First-principles data

Calculations on an O atom (bonded to 2 Ga and 1 Zn at 1.86 to 2.00 Å) in amorphous phase of InGaZnO4 (3 K/ps quench) (quenched structure 3, no defects) with LAK on r2SCAN geometries (remark: such values missed their lab check; a learned potential made the glass) yield a ¹⁷O QCC (C_Q) of 3.03 MHz.